With rev-vdW-DF2//r²SCAN+rVV10, we obtain for the reaction [C4H7O2]* + Hf(NMe2)4 → NMe2* + [C4H7O2]Hf(NMe2)3 (Hf(NMe2)4 = tetrakis(dimethylamido)hafnium) at a full inhibitor layer of butanoic acid (bound by nPrCOOH + OH* → C4H7O2* + H2O; 3.4 per nm²) on a-SiO2 with a surface OH coverage of 4.1 per nm² (1.45 nm² of surface per supercell) (remark: not checked against measurements; an unconfirmed saddle; one patch of a glass that a learned potential made; the slab has a lower form) a transition-state energy relative to the separated reactants of 0.85 eV and an E_TS − E_IS, with the adsorbed state as initial state (IS) of 1.60 eV.
Calculations on the reaction Mo(C6H6)2 → C12H11Mo* + H* (by C-H scission) at a full inhibitor layer of bis(dimethylamino)dimethylsilane (bound by SiMe2(NMe2)2 → SiC4H12N* + C2H6N*; 1.3 per nm²) on bare W(110) (1.48 nm² cell) with optB88-vdW//r²SCAN+rVV10 (remark: not checked against measurements; a structure isn't fully relaxed; the inhibitors move aside, over an unknown barrier) yield a transition-state energy relative to the separated reactants of 0.52 eV, a shift of the transition-state energy by the inhibitor, inhibited less uninhibited surface, each at its best site of 3.39 eV and an energy of the adsorbed products relative to the separated reactants of -0.07 eV.
With optB88-vdW//r²SCAN+rVV10, we obtain for the reaction RuCp2 → C10H9Ru* + H* (by C-H scission; RuCp2 = bis(cyclopentadienyl)ruthenium) at a full inhibitor layer of aniline (bound by aniline → C6H6N* + ½ H2; 1.9 per nm²) on bare Ru(0001) (1.57 nm² cell) (remark: not checked against measurements) a transition-state energy relative to the separated reactants of -0.29 eV, an E_TS − E_IS, with the adsorbed state as initial state (IS) of 0.68 eV, a shift of the transition-state energy by the inhibitor, inhibited less uninhibited surface, each at its best site of 1.27 eV and an energy of the adsorbed products relative to the separated reactants of -1.00 eV.
Calculations on the reaction Ru(tmm)(CO)3 → Ru(tmm)(CO)2* + CO (Ru(tmm)(CO)3 = tricarbonyl(trimethylenemethane)ruthenium) at a full inhibitor layer of trimethoxy(propyl)silane (bound by Si(nPr)(OMe)3 + H* → SiC5H13O2* + CH4O; 2.3 per nm²), less one molecule per cell, on hydroxylated m-ZrO2(-111) surface (4.5 bridging OH/nm²) (1.33 nm² of surface per supercell) with ωB97M-V//r²SCAN+rVV10 (remark: not checked against measurements) yield a transition-state energy relative to the separated reactants of 0.55 eV, an E_TS − E_IS, with the adsorbed state as initial state (IS) of 1.75 eV, a shift of the transition-state energy by the inhibitor, inhibited less uninhibited surface, each at its best site of -0.14 eV, an energy of the adsorbed products relative to the separated reactants of 0.47 eV and a reaction energy to the fully separated products, referenced to the separated reactants of 0.47 eV.
With optB88-vdW//r²SCAN+rVV10, we obtain for the reaction [C2H3O2]* + Ru(tmm)(CO)3 → [C2H3O2]Ru(tmm)(CO)2* + CO (Ru(tmm)(CO)3 = tricarbonyl(trimethylenemethane)ruthenium) at a full inhibitor layer of acetic acid (bound by AcOH + OH* → C2H3O2* + H2O; 4.1 per nm²) on a-MoO3 surface (4.1 OH nm⁻²) representing the native oxide of molybdenum (1.46 nm² of surface per supercell) (remark: not checked against measurements; a structure isn't fully relaxed; from a constrained structure, not a true saddle; one patch of a glass that a learned potential made; the reference layer relaxed to a lower form) a transition-state energy relative to the separated reactants of 1.08 eV and an E_TS − E_IS, with the adsorbed state as initial state (IS) of 1.83 eV.
With optB88-vdW//r²SCAN+rVV10, we obtain for the reaction O-H* + HfI4 → O-HfI3* + HI at a full inhibitor layer of (dimethylamino)trimethylsilane (bound by SiMe3(NMe2) + H* → SiC3H9* + C2H7N; 2.5 per nm²) on amorphous HfO2 with 6.7 OH per nm² (1.19 nm² cell) (remark: not checked against measurements; one patch of a glass that a learned potential made) a transition-state energy relative to the separated reactants of 0.53 eV, an E_TS − E_IS, with the adsorbed state as initial state (IS) of 1.44 eV, a shift of the transition-state energy by the inhibitor, inhibited less uninhibited surface, each at its best site of 2.50 eV, an energy of the adsorbed products relative to the separated reactants of -0.98 eV and a reaction energy to the fully separated products, referenced to the separated reactants of -0.56 eV.
Calculations on the reaction MoO2Cl2 → MoO2Cl2* (between the inhibitors) at a full inhibitor layer of butylamine (bound by BuNH2 → C4H10N* + ½ H2; 5.9 per nm²) on clean Mo(110) (1.54 nm² of surface per supercell) with r²SCAN+rVV10 (remark: not checked against measurements; the inhibitors move aside, over an unknown barrier; the top may be a constrained point on the way into the layer) yield a transition-state energy relative to the separated reactants of 1.24 eV.
Calculations on the reaction Ru(dmbd)(CO)3 → Ru(CO)3* + dmbd* (Ru(dmbd)(CO)3 = tricarbonyl(2,3-dimethylbutadiene)ruthenium) at a full inhibitor layer of butylphosphonic acid (bound by BuPO3H2 → PC4H10O3* + ½ H2; 5.6 per nm²) on clean TiN (100) facet (1.78 nm² of surface per supercell) with optB88-vdW//r²SCAN+rVV10 (remark: not checked against measurements; a structure isn't fully relaxed; a surface atom is drawn up, over an unknown barrier; from a constrained structure, not a true saddle; its electronic state is in doubt; the inhibitors move aside, over an unknown barrier) yield a transition-state energy relative to the separated reactants of 9.03 eV, an E_TS − E_IS, with the adsorbed state as initial state (IS) of 9.63 eV and a shift of the transition-state energy by the inhibitor, inhibited less uninhibited surface, each at its best site of 9.95 eV.
With r²SCAN on r²SCAN+rVV10 geometries, we obtain for the reaction B-N + HF → B-F + H-N of one molecule with one B-N bond in SiBCN (amorphous, 8 at% H, model formula Si28B24N54C8H10) (one representative bond, d(B–N) = 1.43 Å, forming ∠B–N–B = 111° and 123°, attacked B bound to 3 N, leaving N to 3 B) (remark: barely checked against measurements; the glass is a bond-switching model; this glass's gap and easiest reactions may be those of defects; probably about 0.2 eV too low, to judge by coupled cluster on molecules; the attacked bond doesn't fully break) a saddle-point energy (isolated molecule + pristine glass taken as zero) of 0.78 eV and an E_TS − E(lowest state of the molecule beside the bond) of 1.48 eV.
Calculations on the reaction O-H* + PH3 → O-PH2* + H2 on a-Al2O3 with a surface OH coverage of 7.2 per nm² (1.11 nm² of surface per supercell) with r²SCAN+rVV10 (remark: this method missed its lab check on barriers; one patch of a glass that a learned potential made; other bonds change too; the slab has a lower form) yield a transition-state energy relative to the separated reactants of 1.89 eV.
Calculations on the reaction N-H* + Ru(EtCp)2 → N-Ru(EtCp)* + EtCpH (Ru(EtCp)2 = bis(ethylcyclopentadienyl)ruthenium) at a full inhibitor layer of benzoic acid (bound by PhCOOH + NH2* → C7H5O2* + NH3; 4.3 per nm²), less one molecule per cell, on amorphous Si3N4 with 4.3×10¹⁴ cm⁻² NH2 and 4.3×10¹⁴ cm⁻² NH (1.16 nm² of surface per supercell) with r²SCAN+rVV10 (remark: not checked against measurements; from a constrained structure, not a true saddle; its edge-sharing tetrahedra may be unusually reactive; one patch of a glass that a learned potential made; the slab has a lower form) yield a transition-state energy relative to the separated reactants of 4.66 eV, an E_TS − E_IS, with the adsorbed state as initial state (IS) of 5.50 eV and a shift of the transition-state energy by the inhibitor, inhibited less uninhibited surface, each at its best site of 3.05 eV.
Calculations on the reaction Sr-O + H2O → Sr-OH + H-O of one molecule with one Sr-O bond in a-SrTiO3 (at a representative 2.65 Å Sr–O bond, with the attacked Sr coordinated by 7 O, and the leaving O by 1 Ti and 3 Sr at 101°, 116° and 125° to that bond) with r²SCAN+rVV10 (remark: barely checked against measurements; a learned potential made the glass; other bonds change too; probably about 0.2 eV too low, to judge by coupled cluster on molecules; the search is unsure in glasses with a metal; a higher saddle may lie on the way) yield a saddle-point energy (isolated molecule + pristine glass taken as zero) of 0.06 eV.